First-principles data

We ran HISS+SOC on NbWIr6 [No. 187] and found that its volume is 14.3 Å³/atom.

We ran r²SCAN on Cu3Rh [No. 194] and found that its volume is 12.1 Å³/atom.

When Y3InS6 [No. 146] is calculated with r²SCAN, the volume is 24.6 Å³/atom.

When Sn2PbO6 [No. 8] is calculated with r²SCAN, the volume is 13.4 Å³/atom.